First-principles data

rev-vdW-DF2 predicts that Al(C2H5)(dmap) adsorbed on Al/Cu-terminated η2-CuAl(001) (axes b < c < a) (dmap: 1-dimethylamino-2-propoxide) has an adsorbate Al–N bond length of 2.11 Å and a d$_{max}$(C-N) within the adsorbate of 1.49 Å.